Calculated properties

1. amorphous HfO2 with 6.7 F per nm², reaction HfI4* → Hf vacancy + HfI4(g) at a top Hf atom (originally bonded to 5 F and 1 O), 1.19 nm² cell: HSE06-D3(BJ)//r2SCAN+rVV10 (remark: not checked against measurements; a state may be metastable; one patch of a glass that a learned potential made; the surface is metastable, as it has a lower form) energy cost of releasing the etch product from the surface into the gas phase 4.51 eV
2. *MoF6 + *Zn → *MoF5 + *ZnF on Mo(110): harmonic transition-state theory on optB88-vdW//rev-vdW-DF2 (remark: the same calculation in rev-vdW-DF2 missed its lab check on barriers; an adsorbed state has a lower form, perhaps behind a barrier; only an estimate, as no saddle converged; further bonds break past the saddle) log10 of the forward rate constant in site⁻¹ s⁻¹ at 200 °C and unit coverages 8.1, log10 of the forward rate constant in site⁻¹ s⁻¹ at 300 °C and unit coverages 9.1, log10 of the forward rate constant in site⁻¹ s⁻¹ at 400 °C and unit coverages 9.9
3. the reaction C2H5* → CH3CH* + H* on Si-terminated Mo3Si(110): rev-vdW-DF2 (remark: not checked against measurements) ΔEr (each adsorbed species calculated separately) 0.62 eV
4. gas-phase ion-pair formation e⁻ + GeMe(OH)2 → Ge(OH)2⁺ + CH3⁻ + e⁻: ωB97M-V//ωB97X-D3(BJ) (remark: not checked against measurements) minimum energy thermochemically required for the reaction at 0 K 10.60 eV
5. O_i in a-In-Ga-Zn-O (In:Ga:Zn = 2:1:1), at a site where it rests at charge 0 as a peroxide ion, with O bonded to In at 2.25 Å, In at 2.38 Å, In at 2.43 Å, and O bonded to In at 2.27 Å, Ga at 2.34 Å, In at 2.47 Å, Fermi level at the conduction band minimum, against ½O2: hybrid DFT (HSE06) (remark: a learned potential made the glass; not checked against measurements, and a related check on crystals missed; one site in one model; includes a lasting rearrangement of the glass) E_f (q = -2) -0.77 eV
6. reaction BF(OH)(g) + e⁻ → BF⁺(g) + OH(g) + 2e⁻: PBE0-D3(BJ)//ωB97X-D3(BJ) (remark: not checked against measurements) minimum energy thermochemically required for the reaction at 0 K 15.09 eV
7. gaseous Ga(tBu), name: (tert-butyl)gallium: CCSD(T)//ωB97X-D3(BJ) (remark: not checked against measurements) adiabatic ionization energy (AIE) 6.94 eV
8. amorphous oxide of In and Ga in the atomic ratio 1:1, O atom (bonded to 1 In and 2 Ga; 3.25 Å from the defect) at interstitial H (charge +1; as a hydroxyl; nearest metals Ga at 2.5 Å, Ga at 2.7 Å, In at 2.7 Å, In at 2.7 Å and Ga at 2.8 Å): LAK on r2SCAN geometries (remark: such values missed their lab check; a learned potential made the glass) oxygen-17 quadrupolar coupling C_Q 5.62 MHz